DFT results

| formula | symmetry | system | method | largest single-site spin moment (m$_{max}$) [μB] |
|---|---|---|---|---|
| Li$_{2}$FeBr$_{5}$ | #8 | - | HSE06 | 3.972 |
| Sr$_{2}$FeTaO$_{6}$ | #123 | (001) plane strained biaxially by +2% | HSE06 | 4.253 |